Relaxed structures from a DFT study of these cases:
- P on Si's site with added H near the interface of pseudomorphic Si0.5Ge0.5 on Si(001)
- P on Si's site near the interface of pseudomorphic Si0.5Ge0.5 on Si(001)

They can include metastable forms and reference structures, such as a clean host or a free molecule. Learned potentials proposed many of the starting structures, and made any amorphous part.

A periodic cell (Ge60PSi179, charge -1), relaxed in r2SCAN:
240
Lattice="12.174 0 0 0 12.174 0 0 0 33.1968" pbc="T T T"
Ge 7.906 0.597 0.702
Si 11.586 1.819 0.685
Si 3.041 3.024 0.741
Si 6.67 4.267 0.683
Ge 10.342 5.472 0.678
Ge 1.83 6.672 0.728
Si 5.462 7.966 0.7
Ge 9.114 9.164 0.712
Ge 0.624 10.312 0.71
Si 4.264 11.574 0.737
Ge 0.021 0.022 2.121
Si 3.648 1.209 2.122
Ge 7.246 2.453 2.118
Ge 10.992 3.629 2.109
Si 2.41 4.817 2.122
Ge 6.071 6.11 2.063
Ge 9.782 7.318 2.139
Si 1.224 8.499 2.135
Si 4.889 9.764 2.106
Si 8.477 10.962 2.136
Si 1.859 0.616 3.522
Si 5.441 1.793 3.525
Ge 9.123 3.044 3.529
Si 0.622 4.26 3.528
Ge 4.226 5.477 3.509
Ge 7.895 6.731 3.534
Si 11.632 7.882 3.526
Ge 3.053 9.151 3.518
Si 6.679 10.364 3.518
Ge 10.315 11.559 3.515
Si 6.077 -0.001 4.906
Ge 1.219 2.429 4.948
Ge 4.859 3.619 4.949
Si 0.019 6.066 4.893
Si 3.643 7.306 4.907
Si 7.283 8.564 4.902
Ge 10.99 9.703 4.912
Si 2.463 11.005 4.911
Ge 9.721 1.213 4.996
Ge 8.493 4.874 4.97
Si 7.847 0.618 6.331
Ge 1.84 6.661 6.315
Ge 5.471 7.905 6.294
Ge 9.119 9.091 6.326
Ge 0.642 10.42 6.338
Si 4.264 11.599 6.281
Si 11.572 1.817 6.378
Si 3.033 3.057 6.368
Si 6.683 4.221 6.358
Ge 10.39 5.48 6.352
Ge 3.655 1.217 7.745
Si 7.261 2.415 7.719
Si 10.988 3.628 7.728
Si 2.46 4.851 7.749
Ge 1.2 8.524 7.739
Ge 4.85 9.778 7.702
Ge 8.549 10.99 7.724
Si 0.006 0.04 7.787
Ge 6.08 6.052 7.755
Si 9.717 7.281 7.76
Si 5.482 1.867 9.145
Ge 9.128 3.016 9.079
Si 7.92 6.694 9.123
Ge 6.699 10.369 9.148
Si 10.381 11.55 9.14
Si 1.819 0.624 9.162
Ge 0.626 4.24 9.158
Si 4.243 5.444 9.15
Ge 11.525 7.903 9.182
Ge 3.033 9.154 9.177
Ge 9.739 1.182 10.55
Si 4.833 3.642 10.535
Ge 8.514 4.871 10.516
Si 2.402 11 10.534
Ge 6.108 0.064 10.572
Si 1.265 2.419 10.572
Si 0.034 6.075 10.562
Ge 3.658 7.265 10.578
Ge 7.312 8.498 10.562
Si 10.916 9.754 10.551
Ge 10.371 5.487 11.945
Ge 0.586 10.366 11.933
Ge 4.215 11.606 11.946
Si 7.936 0.62 12.004
Ge 11.606 1.805 11.97
Si 3.053 3.054 11.959
Ge 6.668 4.221 11.951
Si 1.821 6.639 11.965
Si 5.49 7.885 11.963
Si 9.125 9.183 11.952
Si 3.648 1.26 13.347
Ge 1.216 8.486 13.335
Ge 4.886 9.728 13.329
Si 8.561 10.98 13.348
Si 7.335 2.422 13.37
Ge 10.957 3.648 13.41
Si 2.437 4.853 13.364
Ge 6.059 6.078 13.401
Ge 9.695 7.34 13.355
Si 12.163 12.151 13.387
Ge 1.836 0.614 14.743
Ge 5.481 1.838 14.763
Si 9.096 3.055 14.778
Si 0.637 4.274 14.754
Si 4.22 5.46 14.792
Si 7.912 6.659 14.775
Ge 11.538 7.95 14.8
Ge 3.066 9.077 14.783
Ge 6.734 10.381 14.757
Si 10.357 11.556 14.751
Si 6.08 0.008 16.18
Ge 9.723 1.205 16.164
Ge 1.216 2.465 16.184
Si 4.863 3.672 16.17
Si 8.519 4.864 16.159
Ge 0.016 6.07 16.185
Si 3.66 7.262 16.199
Ge 7.32 8.492 16.172
Si 10.941 9.792 16.188
Ge 2.446 10.941 16.201
Si 6.693 4.27 17.525
Si 10.327 5.457 17.548
Si 7.869 0.603 17.566
Si 11.551 1.832 17.571
Si 3.074 3.059 17.562
Si 1.853 6.697 17.578
Si 5.478 7.894 17.566
Si 9.147 9.129 17.566
Si 0.581 10.354 17.568
Si 4.297 11.584 17.572
Si 12.149 0.003 18.921
Si 3.645 1.222 18.918
Si 7.296 2.448 18.902
Si 10.945 3.652 18.926
Si 2.445 4.867 18.93
Si 6.09 6.074 18.916
Si 9.765 7.3 18.906
Si 1.233 8.531 18.913
Si 4.877 9.739 18.916
Si 8.509 10.949 18.92
Si 1.813 0.609 20.279
Si 5.479 1.819 20.263
Si 9.116 3.056 20.279
Si 0.607 4.261 20.279
Si 4.272 5.464 20.287
Si 7.921 6.713 20.253
Si 11.583 7.912 20.282
Si 3.056 9.136 20.296
P 6.696 10.342 20.277
Si 10.326 11.571 20.3
Si 9.732 1.233 21.646
Si 1.212 2.435 21.64
Si 8.516 4.891 21.642
Si 0.004 6.085 21.644
Si 3.652 7.294 21.642
Si 7.309 8.53 21.639
Si 10.96 9.739 21.638
Si 2.426 10.96 21.644
Si 6.082 12.163 21.637
Si 4.875 3.635 21.653
Si 7.918 0.594 22.997
Si 11.563 1.83 23.004
Si 3.039 3.043 23
Si 6.697 4.264 23.001
Si 10.348 5.482 22.999
Si 1.826 6.696 23.005
Si 5.468 7.93 22.994
Si 9.135 9.148 22.999
Si 0.605 10.35 23.006
Si 4.254 11.553 22.998
Si 12.169 0.003 24.364
Si 3.656 1.219 24.355
Si 7.296 2.428 24.352
Si 10.953 3.655 24.363
Si 2.434 4.869 24.362
Si 6.092 6.096 24.352
Si 9.729 7.305 24.356
Si 1.213 8.522 24.363
Si 4.865 9.741 24.368
Si 8.521 10.956 24.372
Si 1.827 0.611 25.719
Si 5.477 1.827 25.721
Si 9.128 3.034 25.719
Si 0.606 4.266 25.724
Si 4.261 5.486 25.716
Si 7.912 6.696 25.724
Si 11.558 7.919 25.722
Si 3.037 9.133 25.725
Si 6.693 10.347 25.727
Si 10.349 11.567 25.731
Si 6.083 0.001 27.084
Si 9.738 1.217 27.09
Si 1.218 2.439 27.079
Si 4.871 3.656 27.078
Si 8.517 4.862 27.08
Si 12.168 6.091 27.083
Si 3.646 7.305 27.081
Si 7.301 8.519 27.087
Si 10.952 9.74 27.089
Si 2.432 10.961 27.081
Si 7.907 0.608 28.445
Si 11.569 1.829 28.443
Si 3.045 3.05 28.438
Si 6.694 4.256 28.446
Si 10.343 5.475 28.441
Si 1.822 6.702 28.443
Si 5.472 7.908 28.441
Si 9.124 9.132 28.449
Si 0.609 10.355 28.441
Si 4.257 11.568 28.442
Si 0.008 0.005 29.806
Si 3.648 1.221 29.801
Si 7.296 2.428 29.811
Si 10.957 3.651 29.806
Si 2.436 4.875 29.803
Si 6.077 6.081 29.804
Si 9.727 7.299 29.804
Si 1.216 8.532 29.803
Si 4.864 9.736 29.794
Si 8.516 10.96 29.809
Si 1.835 0.609 31.177
Si 5.464 1.828 31.173
Si 9.129 3.038 31.164
Si 0.617 4.256 31.163
Si 4.257 5.48 31.177
Si 7.897 6.695 31.166
Si 11.558 7.918 31.153
Si 3.046 9.134 31.166
Si 6.682 10.349 31.16
Si 10.353 11.574 31.157
Si 9.764 1.221 32.526
Si 1.233 2.436 32.539
Si 4.844 3.647 32.545
Si 8.483 4.854 32.513
Si 0.004 6.091 32.494
Si 3.666 7.318 32.53
Si 7.276 8.523 32.52
Si 10.953 9.745 32.504
Si 2.47 10.959 32.535
Si 6.053 12.165 32.523

A periodic cell (Ge60PSi179, net moment 1 μB), relaxed in r2SCAN:
240
Lattice="12.174 0 0 0 12.174 0 0 0 33.1968" pbc="T T T"
Ge 7.906 0.597 0.703
Si 11.587 1.819 0.686
Si 3.041 3.024 0.741
Si 6.671 4.267 0.683
Ge 10.342 5.473 0.679
Ge 1.831 6.672 0.727
Si 5.463 7.965 0.7
Ge 9.114 9.163 0.713
Ge 0.625 10.312 0.711
Si 4.265 11.573 0.737
Ge 0.021 0.022 2.121
Si 3.649 1.209 2.122
Ge 7.247 2.454 2.119
Ge 10.993 3.629 2.11
Si 2.411 4.818 2.122
Ge 6.072 6.11 2.064
Ge 9.782 7.318 2.139
Si 1.225 8.499 2.134
Si 4.889 9.763 2.106
Si 8.478 10.963 2.136
Si 1.86 0.615 3.522
Si 5.442 1.793 3.525
Ge 9.123 3.044 3.529
Si 0.623 4.259 3.528
Ge 4.227 5.477 3.508
Ge 7.896 6.731 3.534
Si 11.632 7.882 3.526
Ge 3.054 9.15 3.517
Si 6.679 10.364 3.518
Ge 10.315 11.558 3.515
Si 6.077 -0.001 4.906
Ge 1.22 2.429 4.948
Ge 4.859 3.62 4.949
Si 0.02 6.066 4.894
Si 3.644 7.306 4.907
Si 7.283 8.564 4.903
Ge 10.989 9.703 4.912
Si 2.463 11.004 4.911
Ge 9.721 1.213 4.996
Ge 8.493 4.874 4.97
Si 7.847 0.618 6.332
Ge 1.84 6.661 6.316
Ge 5.471 7.905 6.294
Ge 9.119 9.091 6.326
Ge 0.642 10.42 6.338
Si 4.263 11.598 6.282
Si 11.572 1.817 6.378
Si 3.033 3.057 6.368
Si 6.683 4.221 6.358
Ge 10.39 5.479 6.351
Ge 3.654 1.217 7.746
Si 7.261 2.415 7.72
Si 10.988 3.627 7.728
Si 2.46 4.851 7.75
Ge 1.2 8.524 7.739
Ge 4.849 9.778 7.702
Ge 8.548 10.989 7.724
Si 0.006 0.04 7.786
Ge 6.079 6.053 7.755
Si 9.717 7.28 7.76
Si 5.481 1.866 9.145
Ge 9.127 3.016 9.08
Si 7.919 6.694 9.123
Ge 6.698 10.369 9.148
Si 10.379 11.549 9.14
Si 1.818 0.623 9.162
Ge 0.626 4.24 9.158
Si 4.242 5.445 9.151
Ge 11.524 7.902 9.181
Ge 3.032 9.154 9.177
Si 4.832 3.642 10.535
Ge 8.514 4.871 10.515
Si 2.401 10.999 10.534
Ge 6.107 0.063 10.571
Ge 9.738 1.182 10.55
Si 1.264 2.419 10.573
Si 0.033 6.076 10.562
Ge 3.657 7.265 10.578
Ge 7.311 8.498 10.561
Si 10.915 9.754 10.551
Ge 6.667 4.221 11.95
Ge 10.37 5.487 11.944
Ge 0.585 10.367 11.933
Ge 4.215 11.606 11.945
Si 7.935 0.619 12.003
Ge 11.605 1.804 11.97
Si 3.052 3.054 11.959
Si 1.819 6.639 11.966
Si 5.489 7.884 11.961
Si 9.124 9.183 11.952
Si 3.647 1.259 13.347
Ge 1.213 8.487 13.337
Ge 4.884 9.728 13.329
Si 8.56 10.98 13.348
Si 7.333 2.423 13.37
Ge 10.956 3.649 13.409
Si 2.436 4.854 13.364
Ge 6.058 6.078 13.401
Ge 9.693 7.34 13.355
Si 12.162 12.151 13.388
Ge 1.834 0.614 14.744
Ge 5.48 1.838 14.764
Si 9.096 3.056 14.778
Si 0.636 4.274 14.754
Si 4.219 5.46 14.792
Si 7.91 6.659 14.775
Ge 11.536 7.949 14.801
Ge 3.064 9.077 14.783
Ge 6.732 10.38 14.756
Si 10.355 11.556 14.751
Si 6.08 0.007 16.178
Ge 9.723 1.206 16.163
Ge 1.216 2.465 16.184
Si 4.862 3.672 16.169
Si 8.518 4.864 16.158
Ge 0.014 6.07 16.185
Si 3.658 7.263 16.198
Ge 7.318 8.493 16.172
Si 10.939 9.792 16.189
Ge 2.446 10.941 16.201
Si 6.692 4.27 17.523
Si 10.326 5.456 17.548
Si 7.868 0.604 17.564
Si 11.55 1.833 17.57
Si 3.073 3.059 17.561
Si 1.851 6.696 17.577
Si 5.477 7.894 17.565
Si 9.144 9.129 17.567
Si 0.581 10.354 17.568
Si 4.297 11.584 17.573
Si 12.15 0.004 18.919
Si 3.645 1.223 18.919
Si 7.296 2.449 18.902
Si 10.944 3.653 18.925
Si 2.444 4.867 18.93
Si 6.09 6.074 18.916
Si 9.764 7.3 18.907
Si 1.231 8.53 18.913
Si 4.877 9.738 18.919
Si 8.507 10.951 18.922
Si 1.812 0.609 20.278
Si 5.479 1.82 20.263
Si 9.115 3.057 20.279
Si 0.606 4.261 20.278
Si 4.272 5.463 20.287
Si 7.921 6.712 20.254
Si 11.583 7.91 20.282
Si 3.054 9.136 20.297
P 6.695 10.341 20.279
Si 10.327 11.572 20.3
Si 9.732 1.234 21.646
Si 1.212 2.436 21.64
Si 8.516 4.89 21.643
Si 0.004 6.085 21.644
Si 3.652 7.294 21.641
Si 7.307 8.529 21.637
Si 10.96 9.739 21.637
Si 2.426 10.961 21.642
Si 6.085 12.164 21.635
Si 4.876 3.636 21.653
Si 7.92 0.594 22.998
Si 11.563 1.83 23.004
Si 3.039 3.043 23
Si 6.698 4.264 23.002
Si 10.348 5.481 23
Si 1.826 6.695 23.005
Si 5.467 7.928 22.995
Si 9.135 9.148 22.998
Si 0.605 10.35 23.006
Si 4.256 11.551 22.996
Si 12.17 0.003 24.364
Si 3.659 1.219 24.354
Si 7.297 2.429 24.353
Si 10.954 3.656 24.364
Si 2.435 4.869 24.363
Si 6.093 6.096 24.354
Si 9.729 7.305 24.355
Si 1.214 8.523 24.363
Si 4.867 9.74 24.369
Si 8.522 10.956 24.373
Si 1.829 0.61 25.717
Si 5.478 1.827 25.721
Si 9.129 3.034 25.718
Si 0.607 4.266 25.724
Si 4.262 5.486 25.716
Si 7.913 6.696 25.725
Si 11.558 7.919 25.721
Si 3.037 9.132 25.724
Si 6.693 10.347 25.728
Si 10.35 11.568 25.731
Si 6.085 0.001 27.084
Si 9.739 1.218 27.09
Si 1.22 2.439 27.078
Si 4.873 3.656 27.078
Si 8.518 4.862 27.08
Si 12.168 6.092 27.083
Si 3.647 7.305 27.081
Si 7.302 8.52 27.087
Si 10.953 9.74 27.089
Si 2.434 10.961 27.08
Si 7.908 0.609 28.446
Si 11.571 1.828 28.443
Si 3.046 3.05 28.439
Si 6.695 4.256 28.446
Si 10.344 5.475 28.442
Si 1.822 6.702 28.443
Si 5.472 7.908 28.441
Si 9.125 9.132 28.449
Si 0.61 10.354 28.441
Si 4.258 11.568 28.442
Si 0.01 0.005 29.806
Si 3.65 1.222 29.801
Si 7.298 2.429 29.812
Si 10.959 3.651 29.806
Si 2.437 4.876 29.803
Si 6.079 6.082 29.803
Si 9.728 7.3 29.804
Si 1.217 8.532 29.803
Si 4.866 9.736 29.794
Si 8.517 10.961 29.81
Si 1.836 0.608 31.176
Si 5.465 1.829 31.174
Si 9.131 3.038 31.163
Si 0.618 4.256 31.163
Si 4.258 5.48 31.177
Si 7.897 6.695 31.166
Si 11.559 7.918 31.153
Si 3.047 9.134 31.165
Si 6.683 10.349 31.16
Si 10.354 11.574 31.157
Si 9.764 1.221 32.526
Si 1.234 2.436 32.539
Si 4.844 3.648 32.545
Si 8.485 4.854 32.513
Si 0.005 6.091 32.495
Si 3.667 7.318 32.53
Si 7.277 8.523 32.521
Si 10.954 9.746 32.505
Si 2.471 10.959 32.536
Si 6.054 12.165 32.523

A periodic cell (Ge60PSi179, charge +1), relaxed in r2SCAN:
240
Lattice="12.174 0 0 0 12.174 0 0 0 33.1968" pbc="T T T"
Ge 7.907 0.598 0.703
Si 11.588 1.82 0.687
Si 3.042 3.024 0.742
Si 6.673 4.267 0.683
Ge 10.343 5.473 0.679
Ge 1.832 6.672 0.727
Si 5.463 7.966 0.7
Ge 9.115 9.164 0.713
Ge 0.625 10.313 0.711
Si 4.266 11.574 0.737
Ge 0.023 0.022 2.121
Si 3.651 1.209 2.122
Ge 7.249 2.454 2.118
Ge 10.994 3.63 2.11
Si 2.413 4.819 2.122
Ge 6.073 6.11 2.063
Ge 9.784 7.318 2.139
Si 1.226 8.499 2.133
Si 4.891 9.764 2.106
Si 8.479 10.963 2.135
Si 1.861 0.615 3.522
Si 5.443 1.793 3.525
Ge 9.125 3.043 3.529
Si 0.624 4.259 3.528
Ge 4.229 5.477 3.508
Ge 7.897 6.73 3.534
Si 11.633 7.881 3.526
Ge 3.055 9.15 3.517
Si 6.68 10.364 3.518
Ge 10.316 11.558 3.515
Si 6.079 -0.001 4.906
Ge 1.222 2.429 4.948
Ge 4.861 3.62 4.949
Si 0.021 6.066 4.895
Si 3.645 7.306 4.907
Si 7.284 8.564 4.902
Ge 10.991 9.703 4.912
Si 2.464 11.004 4.911
Ge 9.723 1.213 4.995
Ge 8.495 4.874 4.969
Si 7.849 0.618 6.331
Ge 1.842 6.661 6.316
Ge 5.472 7.904 6.293
Ge 9.12 9.091 6.325
Ge 0.643 10.419 6.337
Si 4.264 11.598 6.282
Si 11.574 1.817 6.377
Si 3.035 3.057 6.367
Si 6.684 4.221 6.357
Ge 10.391 5.478 6.351
Ge 3.656 1.217 7.745
Si 7.263 2.415 7.719
Si 10.99 3.627 7.727
Si 2.461 4.851 7.749
Ge 1.201 8.523 7.738
Ge 4.85 9.778 7.701
Ge 8.549 10.989 7.723
Si 0.007 0.04 7.785
Ge 6.08 6.053 7.754
Si 9.719 7.28 7.758
Si 5.483 1.866 9.144
Ge 9.129 3.015 9.079
Si 7.92 6.694 9.121
Ge 6.699 10.369 9.146
Si 10.381 11.549 9.139
Si 1.819 0.622 9.161
Ge 0.628 4.24 9.157
Si 4.244 5.445 9.151
Ge 11.526 7.902 9.18
Ge 3.033 9.153 9.176
Ge 9.74 1.182 10.549
Si 4.834 3.641 10.534
Ge 8.515 4.871 10.513
Si 10.916 9.753 10.55
Si 2.403 10.999 10.533
Ge 6.109 0.062 10.569
Si 1.266 2.419 10.572
Si 0.034 6.076 10.562
Ge 3.657 7.266 10.578
Ge 7.313 8.498 10.558
Ge 6.668 4.221 11.948
Ge 10.37 5.487 11.942
Si 9.124 9.182 11.95
Ge 0.586 10.367 11.932
Ge 4.216 11.607 11.944
Si 7.935 0.62 12.001
Ge 11.607 1.804 11.969
Si 3.053 3.053 11.958
Si 1.819 6.64 11.966
Si 5.491 7.884 11.959
Si 3.648 1.259 13.347
Ge 1.212 8.488 13.337
Ge 4.885 9.728 13.327
Si 8.56 10.98 13.347
Si 7.334 2.424 13.368
Ge 10.958 3.649 13.407
Si 2.436 4.854 13.364
Ge 6.058 6.079 13.4
Ge 9.693 7.34 13.354
Si 12.164 12.151 13.387
Ge 1.835 0.615 14.744
Ge 5.481 1.838 14.763
Si 9.097 3.057 14.776
Si 0.636 4.274 14.753
Si 4.22 5.46 14.791
Si 7.91 6.66 14.774
Ge 11.534 7.949 14.8
Ge 3.064 9.078 14.78
Ge 6.732 10.381 14.754
Si 10.355 11.556 14.75
Si 6.081 0.007 16.175
Ge 9.725 1.208 16.16
Ge 1.217 2.466 16.184
Si 4.863 3.673 16.167
Si 8.518 4.865 16.156
Ge 0.013 6.071 16.183
Si 3.656 7.263 16.195
Ge 7.317 8.495 16.169
Si 10.939 9.793 16.188
Ge 2.447 10.941 16.199
Si 6.692 4.272 17.521
Si 10.325 5.457 17.547
Si 7.87 0.608 17.561
Si 11.551 1.835 17.569
Si 3.073 3.06 17.56
Si 1.849 6.697 17.575
Si 5.476 7.894 17.562
Si 9.141 9.131 17.567
Si 0.581 10.355 17.566
Si 4.297 11.585 17.571
Si 12.152 0.006 18.918
Si 3.645 1.225 18.919
Si 7.296 2.452 18.903
Si 10.943 3.655 18.925
Si 2.444 4.868 18.929
Si 6.088 6.076 18.916
Si 9.764 7.302 18.907
Si 1.227 8.531 18.911
Si 4.876 9.738 18.921
Si 8.505 10.958 18.924
Si 1.813 0.612 20.277
Si 5.479 1.825 20.263
Si 9.114 3.059 20.279
Si 0.606 4.262 20.276
Si 4.271 5.464 20.286
Si 7.919 6.712 20.253
Si 11.582 7.91 20.281
Si 3.048 9.136 20.295
P 6.693 10.343 20.28
Si 10.33 11.575 20.299
Si 9.732 1.237 21.644
Si 1.212 2.438 21.639
Si 8.516 4.891 21.643
Si 0.005 6.085 21.643
Si 3.65 7.295 21.639
Si 7.303 8.53 21.636
Si 10.96 9.74 21.634
Si 2.424 10.963 21.64
Si 6.089 12.167 21.631
Si 4.875 3.639 21.655
Si 7.921 0.598 22.998
Si 11.563 1.834 23.003
Si 3.038 3.045 23.001
Si 6.697 4.268 23.002
Si 10.348 5.484 22.999
Si 1.825 6.697 23.005
Si 5.464 7.929 22.996
Si 9.133 9.152 22.997
Si 0.603 10.352 23.005
Si 4.256 11.553 22.994
Si 12.17 0.006 24.363
Si 3.66 1.221 24.353
Si 7.297 2.434 24.356
Si 10.954 3.659 24.363
Si 2.435 4.871 24.364
Si 6.092 6.097 24.357
Si 9.728 7.307 24.355
Si 1.212 8.524 24.362
Si 4.867 9.743 24.37
Si 8.521 10.96 24.374
Si 1.83 0.611 25.715
Si 5.478 1.829 25.721
Si 9.129 3.038 25.718
Si 0.607 4.268 25.723
Si 4.261 5.486 25.718
Si 7.912 6.699 25.725
Si 11.556 7.921 25.72
Si 3.036 9.133 25.723
Si 6.693 10.349 25.729
Si 10.349 11.57 25.73
Si 6.084 0.004 27.084
Si 9.738 1.22 27.09
Si 1.222 2.441 27.078
Si 4.872 3.658 27.08
Si 8.518 4.865 27.081
Si 12.168 6.094 27.083
Si 3.647 7.307 27.081
Si 7.301 8.522 27.088
Si 10.952 9.742 27.089
Si 2.434 10.963 27.08
Si 7.908 0.611 28.446
Si 11.572 1.829 28.442
Si 3.046 3.051 28.44
Si 6.695 4.258 28.447
Si 10.344 5.477 28.443
Si 1.822 6.704 28.444
Si 5.472 7.909 28.441
Si 9.125 9.134 28.45
Si 0.611 10.355 28.441
Si 4.258 11.569 28.442
Si 0.011 0.006 29.805
Si 3.65 1.223 29.802
Si 7.298 2.431 29.812
Si 10.961 3.652 29.806
Si 2.438 4.877 29.803
Si 6.079 6.084 29.804
Si 9.728 7.302 29.805
Si 1.217 8.534 29.803
Si 4.866 9.737 29.794
Si 8.517 10.963 29.81
Si 1.837 0.609 31.176
Si 5.465 1.829 31.174
Si 9.132 3.038 31.163
Si 0.619 4.256 31.163
Si 4.258 5.481 31.177
Si 7.898 6.696 31.166
Si 11.559 7.919 31.152
Si 3.048 9.135 31.165
Si 6.683 10.35 31.16
Si 10.355 11.575 31.157
Si 9.765 1.222 32.527
Si 1.235 2.437 32.54
Si 4.845 3.649 32.546
Si 8.486 4.856 32.512
Si 0.006 6.092 32.495
Si 3.667 7.32 32.53
Si 7.278 8.524 32.521
Si 10.954 9.747 32.506
Si 2.471 10.96 32.536
Si 6.055 12.166 32.523
